According to r²SCAN, a Mn dopant on a Ga site next to the Be interstitial in gallium(III) nitride (GaN) (charge +1, Cs symmetry, local vibrational mode: the 5th highest of 7, in a phonon gap) (remark: its lab check passed, but had no case like this) has a harmonic ¹⁴N → ¹⁵N isotope shift for an N atom 1.73 Å from the defect Be atom of -2.9 cm^-1.
According to rev-vdW-DF2, the band of the Hf-N stretch of N bonded to two C and Hf (mixed with the rock of CH3 bonded to N; symmetric N-C stretch of CH3 bonded to N; the higher in wavenumber of 2 such; one mode per cell) at the reacting site after the step HfCp(NMe2)3 → Hf(C5H5)(NMe2)2* + NMe2* on clean Si(100)-p(2×2) with buckled dimers (1.2 nm² cell) (remark: not checked against measurements; the product may have lower forms) has an out-of-plane IR intensity per cell of 2.2 km/mol.
According to r2SCAN+rVV10 on rescaled rev-vdW-DF2 geometries, the Si-terminated C49-TiSi2(021) surface with one Si atom 5.1 Å below it replaced by Ta (axes a < c < b) (remark: the same calculation in rev-vdW-DF2 missed its lab check on pure metals; the real surface would probably be partly covered by its own adatoms) has a ΔE_sub (Ta from Ta(s), Si to Si(s)) of 2.33 eV.
According to r2SCAN+rVV10//rev-vdW-DF2, atomic I adsorbed on Ni/Si-terminated NiSi(111) precovered with 1.9 (EtCp) per nm² (1.54 nm² cell) (remark: the same calculation in rev-vdW-DF2 missed its lab check on clean surfaces; the clean surface's cell may differ in width) has a change in adsorption energy relative to the clean surface (positive = weaker binding) of -0.09 eV.
According to HSE, a Pt dopant on a Mg site in magnesia (MgO) (charge -1, spin 1/2, about D4h symmetry, nucleus: Mg with 6 O at 1.99 to 2.12 Å, 4.23 Å from the atom with the most spin, mean of 4 alike) has a ²⁵Mg NQCC of -4.74 MHz, a ηQ of 0.14, a Voronoi atomic spin population ρ of 0.006 electrons, a net s-electron spin within the atom's projector augmented-wave sphere of 0.002 electrons, a p-projected spin magnetization within the atom's PAW sphere of 0.002 electrons and a Nd↑ − Nd↓ in the atom's PAW sphere of 0.001 electrons.
At the harmonic transition-state theory on rev-vdW-DF2 level, SiH3N(CH3)2* → SiH2N(CH3)2* + H* on the Si-terminated MnP-type RhSi(011) surface (b < a < c setting) with 12.6 Si nm⁻² preadsorbed (1.58 nm² cell) (remark: this method missed its lab check on clean surfaces' barriers; the search may have missed a lower arrangement of the layer; may be too fast, as any rise to the separated fragments isn't counted) shows a log10(kf/s⁻¹) at 200 °C of 8.9, a log10(kf/s⁻¹) at 300 °C of 9.4, a log10(kf/s⁻¹) at 400 °C of 9.8 and a log10 of the reaction probability per gas-surface collision at 300 °C of -1.8.
At the PBEsol at r2SCAN's lattice level, an Al dopant on a Si site next to a Hf dopant on a Si site in low quartz (silicon dioxide) (charge 0, C1 symmetry, local vibrational mode: the only one, mostly of atoms other than the defect's Al, in a phonon gap) (remark: its lab check passed, but had no case like this) shows a harmonic wavenumber of 985 cm^-1.
According to DD-PBE0 on HSE06 geometries, an Ir dopant on a Ga site in gallium(III) arsenide (GaAs) (charge 0, spin 1, about Cs symmetry, nucleus: Ga with 4 As at 2.45 to 2.49 Å, 3.99 Å from the atom with the most spin, mean of 2 alike) (remark: the ground state is unsure) has a Voronoi atomic spin population ρ of 0.017 electrons.
At the rev-vdW-DF2//r2SCAN+rVV10 level, the etch step (*Ge)(*GeCl)(*Si)SiCl + H(g) → Si-H-Ge, with the radical bridging the two atoms whose bond has parted (H• breaking the Si-Ge back bond, from the Si side) on Si0.5Ge0.5(100)-2×1 capped with one Cl per dimer atom (1.22 nm² cell) (remark: not checked against measurements; one random arrangement of the alloy) shows an adsorption energy of the reactant in the initial state, negative when bound of -0.07 eV.
At the PBEsol on HSE06 geometries level, Ca on Zr's site next to Cl on O's site in monoclinic ZrO2 [P21/c] (charge 0, spin 1/2, on the O site with 3 Zr at a mean 2.09 Å, about C1 symmetry, nucleus: Zr with 7 O at 2.07 to 2.29 Å and 1 Cl at 2.87 Å, 2.13 Å from the atom with the most spin) (remark: this charge is never the stable one) shows a CQ(⁹¹Zr) of -24.3 MHz and a Voronoi atomic spin population ρ of -0.009 electrons.
At the transition-state theory on rev-vdW-DF2//r2SCAN+rVV10 level, the reaction O-H* + TiCl4 → O-TiCl3* + HCl (first ligand exchange) on 4H-SiC(0001) with every top-layer Si capped by one OH (0.98 nm² cell) (remark: r2SCAN+rVV10 missed its lab check on barriers; a higher saddle may lie on the way; on the hexagonally stacked one of this polytype's two terraces) shows a log10 of the reaction rate per free site (s⁻¹) from the gas phase at 1 Torr and 100 °C of -6.7, a log10 of the reaction rate per free site (s⁻¹) from the gas phase at 1 Torr and 200 °C of -5.4, a log10 of the reaction rate per free site (s⁻¹) from the gas phase at 1 Torr and 300 °C of -4.5, a log10 of the reaction rate per free site (s⁻¹) from the gas phase at 1 Torr and 400 °C of -3.8, a log10(k/s⁻¹) from the adsorbed state at 100 °C of 0.2 and a log10(k/s⁻¹) from the adsorbed state at 200 °C of 2.4.
According to r2SCAN-D4/SMD//B3LYP-D4, the aqueous cleavage of the Ge-O bond of GeH2(GeH3)-OH (a cluster model of germanium) by OH⁻ (3 further explicit waters, etchant at 1 mol/L, associative path) (remark: this method missed its lab check) has a Gibbs free energy of the reactant complex relative to the separated reactants at 25 °C of 8.2 kJ mol⁻¹, a Gibbs free energy difference ΔG at 25 °C of transition state 1 (Ge-O formation accompanied by H transfer) with respect to the sum of the isolated reactants of 33.8 kJ mol⁻¹, a ΔG(INT) vs. separated reactants (adduct, 25 °C) of 29.8 kJ mol⁻¹, a ΔG(TS2, Ge–O cleavage + H transfer) vs. separated reactants at 25 °C of 34.9 kJ mol⁻¹ and a relative free energy of the product complex (PC) at 25 °C, with the sum of the isolated reactants set to zero of 8.3 kJ mol⁻¹.
At the r2SCAN+rVV10 level, a single Co adatom on the Cu_0.75Pb_0.25 top layer of Cu(100) (remark: the adatom is metastable, as it's lower once it enters or rearranges the surface; the added element's arrangement is assumed) shows an energy change when the adatom swaps with a surface atom of -0.993 eV.
According to optB88-vdW//rev-vdW-DF2, atomic Si adsorbed on Si-terminated IrSi(011) (axes b < a < c) precovered with 12.7 Si per nm² (1.57 nm² cell) (remark: the same calculation in rev-vdW-DF2 missed its lab check on clean surfaces; the surface itself rearranges) has a formation energy ΔEf with respect to gaseous SiH4 and H2 of -0.07 eV and a change in adsorption energy relative to the clean surface (positive = weaker binding) of 0.52 eV.
At the r²SCAN level, an O atom (bonded to 2 Ga and 1 Zn; 2.66 Å from the defect) at an O vacancy holding one H (charge -1; as H on metal; the missing O was bonded to 2 Ga and 1 Zn; nearest metals Ga at 1.6 Å, Ga at 1.6 Å, Zn at 2.3 Å, Ga at 2.9 Å and Ga at 3.1 Å) in a-GaZnO (Ga:Zn = 5:1) (remark: not checked against measurements; a learned potential made the glass; metals trap two of the electrons; without the cell's charged background, about 0.2 eV higher per unit of positive charge; with the core hole its sign may differ) shows an initial-state contribution to the O 1s binding energy shift from the average over O atoms in the defect-free film of 0.05 eV and a defect-induced initial-state shift in the O 1s binding energy of the same atom of -0.05 eV.
At the r2SCAN+rVV10 level, an isolated Ta adatom at the A step of stepped Hf(0001) (square microfacet) (remark: this method missed its lab check on metal adatoms; the program warned about an electronic state; functionals disagree on its spin; the slab's magnetism may be an artefact) shows an adsorption energy at the step foot, relative to the free atom (negative = bound) of -6.870 eV.
At the ωB97M-V/C-PCM//B3LYP-D4 with no outer waters level, [NbO(H2PO4)(OH)2(H2O)2](aq) + H3PO4(aq) = [NbO(H2PO4)2(OH)(H2O)2](aq) + H2O (ligand, in any protonation state: phosphate) (remark: not checked against measurements, and ωB97M-V/SMD's mean absolute error on binding constants is 9.3 log units) shows a logarithmic equilibrium constant log K at 25 °C of 6.9.
At the RPBE//r2SCAN+rVV10 level, the removal of one surface atom as NF3(g) on F-adsorbed HfN(100) (θ = 9.8 F/nm², initially adsorbate-free surface) (0.81 nm² cell) (remark: not checked against measurements; a rebuilt layer, which a real surface needn't reach; an upper bound; r2SCAN+rVV10's magnetism here may be an artefact) shows a lowest removal energy found among the sites, with any ligands supplied by the surface of 15.76 eV.
According to LAK on r2SCAN geometries, an O atom (bonded to 2 In, 1 Ga and 1 Zn; 3.24 Å from the defect) at an O vacancy (charge 0; the missing O was bonded to 1 In, 1 Ga and 1 Zn; nearest metals Zn at 1.5 Å, In at 1.6 Å, Ga at 2.6 Å, Ga at 3.3 Å and In at 3.7 Å) in amorphous InGaZnO4 (cooled at 3 K/ps) (remark: such values missed their lab check; a learned potential made the glass) has an oxygen-17 quadrupolar coupling C_Q of 1.79 MHz.
According to RPBE//r2SCAN+rVV10, the etch step *ReCl2 + *Cl → ReCl3(g) (the Re is an adatom, and takes Cl from the terrace) on Re(0001) at a terrace loading of 3.8 Cl/nm² (1.05 nm² cell) (remark: not checked against measurements; a lower path may exist; the open-shell product is less sure; the products lie above the transition state; the saddle covers only part of the step; the saddle may be that of another motion) has a maximum energy climb along the path through desorption, from any state to a later one of 4.14 eV.
At the CCSD(T)//ωB97X-D3(BJ) level, the gas-phase dissociative ionization e⁻ + BCl2(OSiMe3) → BCl(OSiMe3) + Cl⁺ + 2 e⁻ (remark: not checked against measurements) shows a thermodynamic threshold energy at 0 K of 18.03 eV.
According to rev-vdW-DF2//r2SCAN+rVV10, the ligand transfer F* + BBr3 → Br* + BFBr2, which hands Br to a top Li atom (originally bonded to 5 F) on LiF(100) (1.18 nm² cell) (remark: r2SCAN+rVV10 missed its lab check on barriers; a lower path may exist; a more strongly bound state lies off this path; the saddle may be that of another motion) has a maximum energy climb along the path through desorption, from any state to a later one of 0.45 eV.
According to RPBE on r2SCAN geometries, Mg in solid solution in zirconium mononitride (ZrN) [Fm-3m] (rich limits set by the pure elements or spontaneous vacancies, ignoring other compounds) (remark: not checked against measurements) has a Q_int (equilibrium, Zr-rich, from the most stable site) of 9.29 eV and a Q_int (equilibrium, N-rich, from the most stable site) of 11.26 eV.
According to r²SCAN, 4H-SiC (P63mc) with In on 0.781% of the C sites (3.8×10²⁰ cm⁻³) (periodic array of neutral dopants, site beside 4 Si (hexagonal), at the undoped r2SCAN lattice, site symmetry 3m, no spin-orbit coupling) (remark: not checked against measurements) has a theoretical Eg (undoped host) of 2.605 eV.